DFT results

According to hybrid DFT (HSE06), Si on the C site next to Ga substituting for Si (SiC–GaSi) in 4H-SiC (P6_3mc) (4H polytype, charge 0, spin 1/2, on the hexagonal site of Si and the quasi-cubic site of C, about Cs symmetry, nucleus: C with 4 Si at 1.87 to 1.89 Å, 3.1 Å from the atom with the most spin) has an isotropic HFCC for ¹³C of 8.19 MHz, a ¹³C anisotropic hyperfine parameter b (A∥ = a + 2b) of 2.82 MHz, a net unpaired spin inside the atomic Voronoi polyhedron of 0.027 electrons, a s-projected spin magnetization within the atom's PAW sphere of 0.002 electrons and a site-projected net spin of p character (PAW sphere) of 0.014 electrons.